Computed values

The reaction PhPO3H2 → PC6H6O3* + H* (PhPO3H2 = phenylphosphonic acid) on a-Al2O3 with an OH site density of 7.2 sites/nm² (1.11 nm² cell, gas at 10 Pa) was studied in transition-state theory on rev-vdW-DF2//r²SCAN+rVV10 (remark: this method missed its lab check on sticking probabilities; includes a surface proton's move; no saddle was found; one patch of a glass that a learned potential made; the slab has a lower form), where its log10 of the forward turnover frequency in s⁻¹ at 250 °C, neglecting the reverse reaction equals 4.3.
Within transition-state theory on HSE06-D3(BJ)//r²SCAN+rVV10, the reaction MoF6 → MoF5* + F* (opening one of the surface's Si-N bonds) on amorphous Si3N4 surface with 4.3 F atoms and 4.3 NH groups per nm² (1.16 nm² cell, gas at 10 Pa) (remark: r2SCAN+rVV10 missed its lab check on sticking probabilities; a higher saddle may lie on the way; its edge-sharing tetrahedra may be unusually reactive; no saddle was found; one patch of a glass that a learned potential made; the slab has a lower form) is found to have a log10 of the forward turnover frequency in s⁻¹ at 250 °C, neglecting the reverse reaction of 4.2.
Within transition-state theory on optB88-vdW//r²SCAN+rVV10, the reaction Ru(EtCp)(NC4H4) → RuC11H13N(H)* (in which the surface's O-H bond parts, with what it took from the surface in brackets; Ru(EtCp)(NC4H4) = (ethylcyclopentadienyl)(pyrrolyl)ruthenium) on a-Ta2O5 with an OH site density of 4.7 sites/nm² (1.27 nm² cell, gas at 10 Pa) (remark: r2SCAN+rVV10 missed its lab check on sticking probabilities; no saddle was found; one patch of a glass that a learned potential made; the path is probably at a poor site; the slab has a lower form) is found to have a log10 of the forward turnover frequency in s⁻¹ at 250 °C, neglecting the reverse reaction of 4.2.
The reaction O-H* + IMe → O* and (IMe·H)* (IMe = 1,3-dimethylimidazol-2-ylidene) on a-SiO2 with an OH site density of 4.1 sites/nm² (1.45 nm² cell, gas at 10 Pa) was studied in transition-state theory on HSE06-D3(BJ)//r²SCAN+rVV10 (remark: r2SCAN+rVV10 missed its lab check on sticking probabilities; no saddle was found; one patch of a glass that a learned potential made; the reference surface relaxed to a lower form; the slab has a lower form), where its log10 of the forward turnover frequency in s⁻¹ at 250 °C, neglecting the reverse reaction equals 4.4.